First-principles data

Formula  System  Method  Remark  Result
pair of neutral Te and Xe atoms in vacuum  lowest electronic state found, head-on collision, by centre-of-mass energy  scalar-relativistic MP2  not checked against measurements  distance of closest approach (at 1 eV) 2.645 Å; distance of closest approach (at 3 eV) 2.260 Å; distance of closest approach (at 10 eV) 1.950 Å; distance of closest approach (at 30 eV) 1.656 Å; distance of closest approach (at 100 eV) 1.317 Å; distance of closest approach (at 300 eV) 1.027 Å
pair of neutral Al and Pt atoms in vacuum  lowest electronic state found, head-on collision, by centre-of-mass energy  scalar-relativistic PBE0  not checked against measurements; lacks spin-orbit coupling, which matters here  distance of closest approach (at 1 eV) 1.665 Å; distance of closest approach (at 3 eV) 1.605 Å; distance of closest approach (at 10 eV) 1.468 Å; distance of closest approach (at 30 eV) 1.278 Å; distance of closest approach (at 100 eV) 1.032 Å
an isolated pair of neutral Cr and As atoms  lowest electronic state found, head-on collision, by centre-of-mass energy  scalar-relativistic r2SCAN  not checked against measurements  distance of closest approach (at 1000 eV) 0.541 Å; distance of closest approach (at 3000 eV) 0.3811 Å
pair of neutral B and W atoms in vacuum  lowest electronic state found, head-on collision, by centre-of-mass energy  scalar-relativistic PBE0  not checked against measurements; lacks spin-orbit coupling, which matters here  distance of closest approach (at 1 eV) 1.460 Å; distance of closest approach (at 3 eV) 1.389 Å; distance of closest approach (at 10 eV) 1.244 Å; distance of closest approach (at 30 eV) 1.050 Å; distance of closest approach (at 100 eV) 0.819 Å; distance of closest approach (at 300 eV) 0.613 Å
an isolated pair of neutral In and Pt atoms  lowest electronic state found, head-on collision, by centre-of-mass energy  scalar-relativistic LDA  not checked against measurements; lacks spin-orbit coupling, which matters here  distance of closest approach (at 1 eV) 1.872 Å; distance of closest approach (at 3 eV) 1.816 Å; distance of closest approach (at 10 eV) 1.685 Å; distance of closest approach (at 30 eV) 1.500 Å; distance of closest approach (at 100 eV) 1.246 Å
pair of neutral C and Cl atoms in vacuum  lowest electronic state found, head-on collision, by centre-of-mass energy  scalar-relativistic MP2  not checked against measurements  distance of closest approach (at 1000 eV) 0.3079 Å; distance of closest approach (at 3000 eV) 0.1786 Å
pair of neutral Co and Ni atoms in vacuum  lowest electronic state found, head-on collision, by centre-of-mass energy  scalar-relativistic Hartree-Fock  not checked against measurements  distance of closest approach (at 3 eV) 1.967 Å; distance of closest approach (at 10 eV) 1.541 Å; distance of closest approach (at 30 eV) 1.230 Å; distance of closest approach (at 100 eV) 0.948 Å; distance of closest approach (at 300 eV) 0.723 Å; distance of closest approach (at 1000 eV) 0.523 Å
pair of neutral K and As atoms in vacuum  lowest electronic state found, head-on collision, by centre-of-mass energy  scalar-relativistic r2SCAN  not checked against measurements  distance of closest approach (at 1 eV) 2.172 Å; distance of closest approach (at 3 eV) 1.938 Å; distance of closest approach (at 10 eV) 1.598 Å; distance of closest approach (at 30 eV) 1.318 Å; distance of closest approach (at 100 eV) 1.028 Å; distance of closest approach (at 300 eV) 0.760 Å